{"formula": "CoNi₄Pd₃", "sg": "#65", "xc": "RPA@PBEsol", "remark": "doubtful: it includes the strain energy of another functional's geometry", "formation energy per atom [eV/atom]": 0.0}
{"formula": "Ni6RhCo", "sg": "P4/mmm", "xc": "GGA-PBEsol", "formation energy per atom [eV/atom]": 0.0}
{"formula": "RhSi₄O₁₀", "sg": "#130", "xc": "r2SCAN+D3(BJ)", "formation energy per atom [eV/atom]": -2.4}
{"formula": "ZrTaNi₂Si₄", "sg": "#99", "xc": "DFT-LDA", "remark": "doubtful: it includes the strain energy of another functional's geometry", "formation energy per atom [eV/atom]": -0.7}